Computed values

the SiHF$_{2}$ adsorbate on Mo(321) was studied in rev-vdW-DF2, where its shortest F-Mo distance (adsorbate F, surface Mo) equals 2.29 Å, its shortest Si-Mo distance (adsorbate Si, surface Mo) equals 2.50 Å, its shortest H-Mo distance (adsorbate H, surface Mo) equals 1.86 Å, its longest F–Si bond in the adsorbed species equals 1.73 Å and its internal Si-H bond length of the adsorbate equals 1.68 Å.